Computed values

compound	space group	theory	result
Ag3AsSe4	Pmn21	r2SCAN meta-GGA	electronic dielectric permittivity εel (r2SCAN meta-GGA) 10.60
corundum-type Mg4Ta2O9	-	a fit to the RPA's screening (on r2SCAN's bands)	range-separation parameter of the model dielectric function 1.42 Å⁻¹
Bi1 Li1 Rh2	Fm-3m, #225	r2SCAN meta-GGA	E_form -0.3 eV per atom
As2 O8 Pb3	R-3m, #166	r2SCAN meta-GGA	theoretical Eg (direct) 3.64 eV